Calculated properties

Pt2NiCuAl6 (Cm), (010) slab, film 6.2 angstroms in thickness by r2SCAN → E_surf 1.55 J/m^2
CaY4Rh5 (P4/mmm), (110) slab, film 4.8 angstroms in thickness by HSE12s (remark: doubtful: it includes the strain energy of another functional's geometry) → E_surf 1.19 J/m^2